[r2SCAN on HSE06 geometries] monoclinic HfO2 [P21/c, No. 14], interstitial Ru atom (Ru_i), charge +1, spin 1/2, about Ci symmetry, nucleus: O with 4 Hf at 2.15 to 2.28 Å, 2.67 Å from the atom with the most spin, mean of 2 alike: Voronoi spin population of the atom = 0.063 electrons
[HSE06 hybrid DFT] Si, S–O defect pair (S_Si–O_i), charge +1, spin 1/2, about C1 symmetry, nucleus: Si with 4 Si at 2.35 to 2.36 Å, 3.65 Å from the atom with the most spin: Voronoi spin population of the atom = 0.028 electrons, s contribution to the site's PAW-sphere spin magnetisation = 0.004 electrons, l = 1 component of the spin population in the atom's PAW sphere = 0.005 electrons, N_d↑ − N_d↓ in the atom's PAW sphere = 0.002 electrons
[PBEsol on HSE06 geometries] GaN, interstitial F atom (F_i), charge 0, spin 1/2, about Cs symmetry, nucleus: Ga with 4 N at 1.93 to 1.95 Å, 4.1 Å from the atom with the most spin, mean of 2 alike (remark: this charge is never the stable one): Voronoi spin population of the atom = 0.004 electrons
[DD-PBE0 on HSE06 geometries] sinoite (Si2N2O), vacancy–vacancy defect pair (V_O–V_O), charge -1, spin 1/2, about Cs symmetry, nucleus: Si with 3 N at 1.76 to 1.80 Å and 1 Si at 2.44 Å, 2.85 Å from the atom with the most spin, mean of 2 alike: Voronoi spin population of the atom = 0.152 electrons
[DD-PBE0 on HSE06 geometries] zinc-blende SiGe, vacancy–vacancy defect pair (V_Ge–V_Si), an ordered alloy, charge -1, spin 1/2, about C1 symmetry, nucleus: Si with 3 Ge at 2.41 to 2.50 Å, 4.42 Å from the atom with the most spin (remark: the ground state is unsure; sensitive to the k-mesh): Voronoi spin population of the atom = 0.051 electrons
[HSE06 hybrid DFT] 4H-SiC, B–vacancy defect pair (B_C–V_C), 4H polytype, charge 0, spin 1/2, on the quasi-cubic site of C and the quasi-cubic site of C, about C1 symmetry, nucleus: Si with 3 C at 1.87 to 1.92 Å, 3.21 Å from the atom with the most spin: Voronoi spin population of the atom = 0.177 electrons, s contribution to the site's PAW-sphere spin magnetisation = 0.020 electrons, l = 1 component of the spin population in the atom's PAW sphere = 0.058 electrons, N_d↑ − N_d↓ in the atom's PAW sphere = 0.006 electrons
[DD-PBE0 on HSE06 geometries] beta-Si3N4 [P63/m, No. 176], interstitial Fe atom (Fe_i), charge +1, spin 3/2, about S6 symmetry, nucleus: Si with 4 N at 1.72 to 1.75 Å, 2.8 Å from the atom with the most spin, mean of 6 alike: Voronoi spin population of the atom = -0.006 electrons
[PBEsol on HSE06 geometries] GaAs, vacancy–H defect pair (V_As–H_i), charge +1, spin 1/2, about Cs symmetry, nucleus: Ga with 1 H at 1.60 Å and 3 As at 2.45 to 2.46 Å, 3.94 Å from the atom with the most spin (remark: this charge is never the stable one): Voronoi spin population of the atom = 0.030 electrons
[r2SCAN on HSE06 geometries] α-quartz SiO2 [P3221], C on Si's site next to N on O's site, charge 0, spin 1/2, about C1 symmetry, nucleus: Si with 3 O at 1.61 to 1.62 Å and 1 N at 1.74 Å, 1.74 Å from the atom with the most spin: Voronoi spin population of the atom = 0.006 electrons
[HSE06 hybrid DFT] ZnGaInO4 [P2/m, No. 10], Si–Zn defect pair (Si_Ga–Zn_Ga), Ga and Zn ordered in rows, charge +1, spin 1/2, about C1 symmetry, nucleus: Si with 4 O at 1.64 to 1.68 Å, part of the defect, 5.18 Å from the atom with the most spin: Voronoi spin population of the atom = 0.000 electrons
[DD-PBE0 on HSE06 geometries] m-ZrO2, Zr-site Cu (Cu_Zr), charge +2, spin 3/2, about C1 symmetry, nucleus: Cu with 4 O at 1.80 to 1.84 Å, part of the defect, 1.84 Å from the atom with the most spin (remark: a lower, rearranged state exists; the ground state is unsure): Voronoi spin population of the atom = 0.012 electrons
[PBEsol on HSE06 geometries] rutile SnO2, Sn vacancy (V_Sn), charge -2, spin 1, about Ci symmetry, nucleus: Sn with 6 O at 2.02 to 2.08 Å, 2.07 Å from the atom with the most spin, mean of 2 alike (remark: this charge is never the stable one): Voronoi spin population of the atom = -0.006 electrons
[r2SCAN on HSE06 geometries] hexagonal La2O3 [P-3m1, No. 164], La-site Al (Al_La), charge -1, spin 1/2, about Cs symmetry, nucleus: La with 7 O at 2.41 to 2.94 Å, with the most spin, mean of 2 alike (remark: the cell is far too small for this state): Voronoi spin population of the atom = 0.114 electrons
[HSE06 hybrid DFT] HfSiO4 [I41/amd], Si on Hf's site, charge +2, spin 1, about C1 symmetry, nucleus: Hf with 8 O at 2.05 to 2.56 Å, 4.07 Å from the atom with the most spin (remark: a lower, rearranged state exists): Voronoi spin population of the atom = -0.011 electrons, l = 1 component of the spin population in the atom's PAW sphere = -0.001 electrons, N_d↑ − N_d↓ in the atom's PAW sphere = -0.010 electrons
[DD-PBE0 on HSE06 geometries] GaP, P-site O (O_P), charge 0, spin 1/2, about C3v symmetry, nucleus: Ga with 4 P at 2.36 Å, 3.87 Å from the atom with the most spin, mean of 3 alike: Voronoi spin population of the atom = 0.022 electrons